crystal; space group; case; functional; remark; result
α-quartz SiO2; P3221; C on O's site next to Ge on Si's site, charge -1, spin 1/2, about C1 symmetry, nucleus: O with 1 Si at 1.60 Å and 1 Ge at 1.78 Å, 2.93 Å from the atom with the most spin; HSE06 hybrid DFT; -; "principal ¹⁷O hyperfine value (smallest in size) -0.31 MHz; principal ¹⁷O hyperfine value (middle in size) -0.76 MHz; principal ¹⁷O hyperfine value (largest in size) -7.68 MHz; core-polarization part of the isotropic ¹⁷O hyperfine coupling 1.48 MHz"
amorphous InGaZnO4; -; "O atom (bonded to 1 In, 1 Ga and 1 Zn; 3.00 Å from the defect) at interstitial H (charge -1; as a hydroxyl; nearest metals Ga at 2.5 Å, Ga at 2.7 Å, In at 2.7 Å, Zn at 2.7 Å and Ga at 2.8 Å)"; LAK on r2SCAN geometries; "such values missed their lab check; a learned potential made the glass; it may ionize in a larger cell; metals trap two of the electrons, and in HSE06 such forms are almost never as stable as charge +1; includes a lasting rearrangement of the glass"; quadrupole coupling C_Q of ¹⁷O 4.10 MHz
Si(110) with a single hydrogen atom chemisorbed on each first-layer silicon atom; -; "etch step (*Si)SiF3 + HF(g) + HF(g) → *SiH + HF(g) + SiF4(g) (HF breaking the last Si-Si back bond, with a second HF as the proton's relay; once the site has reacted with 2 HF), in-plane cell area of 1.25 nm²"; rev-vdW-DF2//r2SCAN+rVV10; "not checked against measurements; may include the relief of strain in an etched pit"; "reaction energy (from the separated reactants to the separated products) -2.44 eV; reaction energy (from the separated reactants to the adsorbed products, before desorption) -2.84 eV; desorption energy of both gaseous products 0.40 eV"
amorphous In-Ga-Zn oxide (In:Ga:Zn = 5:1:6); -; "Zn atom (neighbours O at 1.94, 1.95 and 2.06 Å; nearest metal Zn at 2.85 Å; 1.8 Å from the defect) at an O vacancy (charge +1; the missing O was bonded to 1 In, 1 Ga and 2 Zn; nearest metals Ga at 1.7 Å, Zn at 1.8 Å, Zn at 2.0 Å, In at 2.6 Å and Zn at 3.3 Å)"; HSE06 on r2SCAN geometries; "not checked against measurements; a learned potential made the glass; the isotropic part lacks core polarization; this form is never the stable one in HSE06"; "isotropic ⁶⁷Zn hyperfine coupling 117 MHz; principal ⁶⁷Zn hyperfine value (smallest in size) 108 MHz; principal ⁶⁷Zn hyperfine value (middle in size) 110 MHz; principal ⁶⁷Zn hyperfine value (largest in size) 132 MHz"
CaRh3B2; P6/mmm; crystal structure from r2SCAN; r2SCAN with spin–orbit coupling; -; mean Fermi velocity 6.67 ×10⁵ m/s
a-SiC:H with 42 at.% H (modeled as Si40C44H60); -; reaction Si-H + HCl → Si-Cl + H2 of one molecule with one Si-H bond, for one typical Si–H bond of length 1.51 Å, with Si bound to 1 H and 3 C and the departing H bound to 1 Si; r2SCAN+rVV10; "this method missed its lab check on reaction energies; the glass is a bond-switching model"; reaction energy (from the free gas and the empty glass, with the by-product removed to the gas, negative if favourable) -0.22 eV
diamond(100)(2×1) + 4.0 H/nm², adsorbed on the bare symmetric-dimer surface; -; removal of one surface atom as CH2(g), cell area 1.01 nm²; rev-vdW-DF2//r2SCAN+rVV10; "not checked against measurements; an upper bound; its electronic state is in doubt; r2SCAN+rVV10's magnetism here may be an artefact"; removal energy (at the easiest site found, with any ligands taken from the surface) 10.38 eV
oxidative addition reaction Co(CO)3 + HCl → CoHCl(CO)3 in the gas phase; -; -; transition-state theory with Eckart tunneling on CCSD(T)//ωB97X-D3(BJ); "the same calculation in ωB97M-V missed its lab check on rates; overstated, as the saddle lies below the reactants; may be far slower at low pressure; its basis overbinds saddles with such heavy atoms, so the barrier is probably too low"; "log10 of the rate constant in cm³ molecule⁻¹ s⁻¹ (100 °C, high-pressure limit) -9.5; log10 of the rate constant in cm³ molecule⁻¹ s⁻¹ (200 °C, high-pressure limit) -9.7; log10 of the rate constant in cm³ molecule⁻¹ s⁻¹ (300 °C, high-pressure limit) -9.9; log10 of the rate constant in cm³ molecule⁻¹ s⁻¹ (400 °C, high-pressure limit) -10.1"